First-principles data

With rSCAN, we obtain for SrCaTi2O6 (I-42m) (remark: doubtful: it includes the strain energy of another functional's geometry) an energy of mixing from SrTiO3 and CaTiO3 in the I4/mcm structure of 7.794 meV/atom.
With SevenNet-l3i5 (machine-learned potential), we obtain for Ba2HfPbO6 (barium hafnium lead oxide) (#123) a volume of 16 Å³ per atom.
Calculations on the (11-20) surface of ordered Sn0.5Ge0.5 (#166) (8.8 Å layer with hydrogen surface passivation) with DFT (PBE) yield an ionization potential of 4.5 eV.
Calculations on silicon on the phosphorus site (next to 1 Al and 3 In) in In3AlP3As (#156) (16.7% Si-doped) with WC (remark: doubtful) yield a net spin moment of the cell of 0.178 μB and a largest spin moment on one atom of 0.043 μB.
With DFT-LDA, we obtain for Al5GaAs2Sb4 (#5) (remark: doubtful) a volume of 26 Å³ per atom.
Calculations on strontium on the yttrium site (site 1 of 2) in LaY2AlO6 (lanthanum yttrium aluminum oxide) (#146) (1 out of 6) with PET-OMat-S (machine-learned potential) yield a substitution energy of 3.9 eV.
With DFT (PBEsol), we obtain for the (10-10) surface of ZrNbC2 (R-3m) (5.6 Å film) a work function of 3.9 eV.
With MACE-MPA-0+D3(BJ) (machine-learned potential), we obtain for the (010) surface of BiSbO4 (Cmmm) (14.9 Å film) a surface energy of 0.6 J/m².
Calculations on the (111) surface of L12 LaPd3 (film 9.6 angstroms in thickness) with DFT (PBEsol) yield a work function of 3.6 eV.
Calculations on CoPd3Ge2Si2 (#6) with DFT (PBEsol) yield a formation energy of -0.5 eV per atom.
With DFT (PBE), we obtain for ordered Hf0.5Zr0.5N (#12) a density of states within about 0.4 eV of the Fermi level of 0.319 states/eV per atom.
Calculations on oxygen on the nitrogen site in GaN (gallium nitride) (1 out of 18) with DFT (PBE) yield a lattice constant a of 3.231 Å, a lattice constant c of 5.274 Å, a mean distance from the doped site to its 4 nearest neighbours of 2.054 Å and a change in volume per atom of 1.259 %.
With PW91, we obtain for a neutral native arsenic interstitial in GaAlAsSb (#160) (28-atom supercell, referenced to the pure elements) (remark: doubtful: it includes the strain energy of another functional's geometry) a formation energy of 2.3 eV.
With vdW-DF-C09, we obtain for the (11-20) surface of MgZn4SSe4 (#160) (film 4.0 angstroms in thickness) an electron affinity of 3.2 eV.
Calculations on Cs3OBr (#221) with HSEsol yield a computed band gap of 1.3 eV.
In experiments on Cd (phase not stated), the mean surface energy is 0.675 J/m² (563 to 573 K). Calculations on the (10-10) surface of hcp Cd (#194) (film 15.2 angstroms in thickness) with r²SCAN+rVV10 (remark: doubtful: it includes the strain energy of another functional's geometry) yield a surface energy of 0.6 J/m².